DFT results

At the GGA-PBEsol level, Heusler TiCo2Sn (remark: doubtful) shows an electronic density of states near the Fermi level (within about 0.2 eV) of 0.411 states/eV per atom and a spin polarization near E_F of 36.57 %.

At the PET-OMat-S (machine-learned potential) level, MgGePb2N4 [Ama2] shows a cell volume per atom of 15.8 Å^3/atom.